Simulation summary

According to DFT-LDA, TiHf3S3Se5 (P3m1, No. 156) has a DOS near E_F (about ±0.4 eV) of 0.164 states/eV per atom.
At the GGA-PBE level, Sn8Pd3Au5 (P-3m1, No. 164) shows a DOS near E_F (about ±0.4 eV) of 0.374 states/eV per atom.